First-principles data

* BaVO₂(PO₄) [P2₁/c, no. 14]: r²SCAN band gap pressure coefficient 13.8 meV/GPa, theoretical bandgap volume deformation potential α_V -0.94 eV, theoretical change in the smallest direct energy gap per unit volumetric strain -1.14 eV, bulk modulus (K) 68.5 GPa
* Pd6CuGa2 [P42/mnm]: r²SCAN formation energy -0.47 eV atom⁻¹
* Y₂PtAu₃Ga₄ [P4̄m2, no. 115]: r²SCAN interband imaginary permittivity ε″ at 3 eV 10, interband imaginary permittivity ε″ at 5 eV 6.7
* Nb₆FeIn [Pm3̄, no. 200]: r²SCAN average QTAIM charge of Nb 0.27 e, average QTAIM charge of Fe -0.73 e, average QTAIM charge of In -0.89 e
* Zn2CrSbO6 [P21/m]: r2SCAN+U bulk modulus 202 GPa
* Ca6P3F [Cmc21]: HSE06 theoretical bandgap energy 0.00 eV
* Li₂SrRu₂O₇ [I4/mmm, no. 139]: r²SCAN E above hull 44 meV per atom, energy of cohesion 4.90 eV atom⁻¹, D_calc 5.28 g/cc
* Y₂At₃ [C2/m, no. 12]: r2SCAN+rVV10 E above hull 18 meV per atom, D_calc 6.51 g/cc, formation energy per atom including spin-orbit coupling -0.954 eV atom⁻¹